Computed values

| crystal | space group | theory | remark | mixing energy relative to Sr2AlTaO6 and Ca2AlTaO6 in the Fm-3m structure [meV per atom] |
|---|---|---|---|---|
| SrCaAlTaO6 | F-43m | r2SCAN+D3(BJ) | doubtful: the cell and its end members may not have kept one structure | 3.296 |